Simulation summary

OsAl (Pm-3m), (110) surface, 12.7 Å film / r²SCAN+rVV10 (remark: doubtful: it includes the strain energy of another functional's geometry) / specific surface energy: 2.99 J/m2
Lu2Zr2O7 (C2/m), (010) surface, 9.2 Å film / HSE06 / calculated E_g^dir: 5.072 eV
VPt5Ni6 (Immm, #71), neutral missing nickel atom (Va(Ni)) (next to 4 Ni, 6 Pt and 2 V), 36-atom cell, from the pure elements / PBEsol / formation energy: 1.28 eV
Zr3W3Al2C4 (P-3m1, #164), vanadium atom occupying a zirconium lattice site (6-fold site), 1 in 12 / HSE06 / density of electronic states g(E) within roughly 0.4 eV on either side of the Fermi level: 0.302 states/eV per atom
K2Pt (Fm-3m, #225) / GW (G0W0 from r²SCAN) / calculated E_g^dir: 2.170 eV
MgPd5Ag4 (1 0 1) (P4/mmm, #123), 12.3 Å film / HISS (remark: doubtful: it includes the strain energy of another functional's geometry) / specific surface energy: 1.29 J/m2
RuCo2Cu (P4/mmm, #123), neutral ruthenium on the copper site (Ru(Cu)), 32-atom cell, from the pure elements / r²SCAN (remark: doubtful: it includes the strain energy of another functional's geometry) / formation energy: 0.86 eV
ZrRuNiIn (F-43m, #216) / MACE-MPA-0 (machine-learned potential) (remark: without LO-TO splitting) / highest phonon wavenumber at q = 0 (without LO–TO splitting): 175 cm-1
Se8Te3O (C2, #5) / rev-vdW-DF2 / volume: 27.0 A^3/atom
MgZrNi2 (Amm2), (010) surface, 6.7 Å film / HSE06 (remark: doubtful: it includes the strain energy of another functional's geometry) / specific surface energy: 1.68 J/m2
Mo2C (11-20) (R-3m, #166), 5.9 Å film / HSE06 / vacuum work function: 3.98 eV [measured: Mo2C (phase not stated): work function 4.74 eV]
Rh2In2Sn, (10-10)-oriented film, about 8 Å thick (on the ordered crystal's own axes), with Ga for the outermost In / r²SCAN / vacuum work function: 4.59 eV
MnCo3Al4 (P4/mmm, #123), neutral missing aluminum atom (v(Al)) (14-fold site), 32-atom cell / r²SCAN (remark: doubtful) / average nearest-neighbor outward relaxation at the defect site: -0.040 Å / maximum displacement of a host atom from its unrelaxed position: 0.089 Å
TaTi3Mn8Al4 (Pm-3m, #221) / SevenNet-0 (machine-learned potential) / formation energy from the elements: -0.37 eV/atom
ZnBi2O4 (0 1 0) (C2/m, #12), 3.4 Å film / HSE06 / ionization energy: 6.50 eV
SbAsTe3 (Pnma), sheet, 1 layer / r²SCAN+D3(BJ)-ATM / ionization energy: 4.98 eV